Calculated properties

| formula | symmetry | case | theory | remark | result | measured |
|---|---|---|---|---|---|---|
| rhombohedral CSi3 | R-3m, rhombohedral | phosphorus substituting for carbon (P_C), sublattice concentration 1/8 | GGA-PBE | - | electronic DOS in a window of about ±0.4 eV centered on the Fermi energy 0.178 states/eV per atom | - |
| 4H-ZnS | P63mc, hexagonal | - | HSE06@PBE | - | calculated widest band gap in the vicinity of the Fermi level 3.457 eV; calculated ε(lowest unoccupied) − ε(highest occupied) 3.457 eV | band gap 3.85 eV (4H) |
| trigonal InGa3Se3S | P3m1, trigonal | chlorine substituting for selenium (Cl_Se) (site 3 of 3), 8.33% Cl-doped | DFT-LDA | doubtful | net spin magnetisation per cell 0.435 μB; largest local magnetic moment (spin contribution) 0.063 μB | - |
| (10-10)-oriented trigonal Rb2SnF6 surface | P-3m1, trigonal | 16.1 Å thin film | GGA-PBE | - | ionisation energy 7.39 eV | - |
| CdI2-type FeI2 | - | two-dimensional crystal, 4 layers thick | DFT-LDA | not the ground state | electron work function 5.03 eV | - |
| cubic Na3AgIn2 | Fd-3m, cubic | gold substituting for silver (Au_Ag), sublattice concentration 1/4 | r2SCAN+D4 | doubtful: it includes the strain energy of another functional's geometry | ΔE_sub -0.66 eV | - |
| PdNi2 | P-3m1 | - | EAM (force field) | - | wavenumber of the lowest-lying optical phonon at the Brillouin zone centre (negative if imaginary) 83.91 cm-1 | - |
| monoclinic WMo3S5Se3 | Pm, monoclinic | - | HSE06@PBE | - | calculated bandgap energy 1.35 eV | - |
| tetragonal Hf4CN2 | I4/mmm, tetragonal | neutral missing hafnium atom (V_Hf) (5-fold site), 35-atom supercell, elemental reference states | GGA-PBE | doubtful: it includes the strain energy of another functional's geometry | energy of formation 4.08 eV | - |
| monoclinic TaMo2Cu2Al6 | Cm, monoclinic | neutral missing aluminum atom (V_Al) (next to 6 Al, 2 Cu, 3 Mo and 1 Ta), 33-atom supercell, elemental reference states | AM05 | doubtful: it includes the strain energy of another functional's geometry | energy of formation 2.74 eV | - |
| monoclinic BaHg2Si2Se7 | Pc, monoclinic | neutral selenium-on-silicon antisite (Se_Si) (site 2 of 2), 24 atoms per supercell | HSE06@PBE | - | calculated widest band gap in the vicinity of the Fermi level 1.467 eV; calculated ε(lowest unoccupied) − ε(highest occupied) 1.467 eV | - |
| hexagonal Zr5TiO6 | P-6, hexagonal | - | GGA-PBEsol | doubtful: it includes the strain energy of another functional's geometry | excess enthalpy over a mechanical mixture of P-62m TiO and P-62m ZrO 20.48 meV per atom | - |
| Hf2CSn MAX phase | P63/mmc, hexagonal | lead substituting for tin (Pb_Sn), 25% Pb-doped | r²SCAN | - | electronic DOS in a window of about ±0.4 eV centered on the Fermi energy 0.341 states/eV per atom | - |
| monoclinic TiSnSSe3 | Pm, monoclinic | two-dimensional crystal, 3 layers thick | r2SCAN+SOC | - | electronic DOS in a window of about ±0.2 eV centered on the Fermi energy 0.202 states/eV per atom | - |
| (001)-oriented tetragonal WSi2 surface | - | 7.8 Å thin film | SevenNet-l3i5 (machine-learned potential) | - | surface formation energy 1.88 J m-2 | - |
| monoclinic Mg3NiF8 | P2/m, monoclinic | neutral missing fluorine atom (V_F) (site 3 of 4), 24-atom supercell, elemental reference states | GGA-PBE | doubtful: it includes the strain energy of another functional's geometry | energy of formation 4.51 eV | - |
| (001)-oriented orthorhombic Ti2NbN3 surface | Immm, orthorhombic | 18.2 Å thin film | GGA-PBE | - | electron work function 3.38 eV | - |
| AlN | F-43m | (110) surface, 6.2 Å film | HSE | - | calculated bandgap energy 3.75 eV | bulk AlN (zincblende, F-43m): band gap 5.34 eV |
| trigonal ZrTa2C3 | P-3m1, trigonal | - | SCAN | - | electronic DOS in a window of about ±0.4 eV centered on the Fermi energy 0.273 states/eV per atom | - |
| orthorhombic TaNbAsP | Imm2, orthorhombic | - | GGA-PBE | - | lattice constant a 3.375 Å; lattice parameter b 3.432 Å; unit-cell parameter c 11.58 Å; density 9.398 g cm⁻³; mean nearest-neighbour distance 2.562 Å; smallest interatomic separation 2.534 Å | - |
| (11-20)-oriented trigonal Si2CGe surface | P3m1, trigonal | 6.9 Å thin film | GGA-PBE | - | ionisation energy 4.40 eV | - |
| hexagonal SiSb2O7 | P63/m, hexagonal | - | SevenNet-0 (machine-learned potential) | - | atomic volume 15.1 Å³ per atom | - |
| (10-10)-oriented 4H-ZnSe surface | - | 3.4 Å thin film | HSE06@PBE | - | conduction band minimum below the vacuum level 3.32 eV | ZnSe (cubic, F-43m): electron affinity 4.09 eV |
| Ge | P63/mmc | Mg substituting for Ge (site 1 of 2), 1 in 36 | GGA-PBE | - | electronic DOS in a window of about ±0.4 eV centered on the Fermi energy 0.435 states/eV per atom | - |